Simulation summary

PBEsol run on aluminum nitride (P6₃mc), periodically ordered alloy containing 1 O_N per 8 N lattice sites, wurtzite structure, neutral Al8N7O cell of symmetry P1 (remark: may be of another magnetic state; a metastable form, as the cell has a lower one with no load) finished: lattice constant a_avg expressed for the parent unit cell = 3.117 Å, average lattice constant ⟨c⟩ in terms of the host cell = 5.060 Å, mean interaxial angle α in the host-cell setting = 89.99 deg, β, host cell mean = 90.01 deg
r2SCAN run on ruthenium (P6₃/mmc), periodically ordered alloy containing 1 P_Ru per 16 Ru lattice sites, neutral Ru15P cell of symmetry Pm finished: lattice constant a_avg expressed for the parent unit cell = 2.697 Å, average lattice constant ⟨c⟩ in terms of the host cell = 4.270 Å